{"compound": "low-density amorphous InGaZnO4 (4.75 g/cm³)", "system": "O atom (of a hydroxyl; neighbours Ga at 1.85 Å (which has 4 O), In at 2.22 Å (5 O); H at 0.983 Å; 0.98 Å from the defect) at interstitial H (charge -1; as a hydroxyl; nearest metals Ga at 2.3 Å, In at 2.6 Å, Zn at 3.0 Å, Ga at 3.1 Å and In at 3.1 Å)", "method": "r2SCAN meta-GGA", "remark": "not checked against measurements; a learned potential made the glass; metals trap two of the electrons, and in HSE06 such forms are almost never as stable as charge +1; without the cell's charged background, about 0.2 eV higher per unit of positive charge; with the core hole its sign may differ", "initial-state contribution to the O 1s binding energy shift from the average over O atoms in the defect-free film [eV]": 0.26, "initial-state O 1s core-level shift (CLS) from the same atom's binding energy in the pristine structure [eV]": 0.53}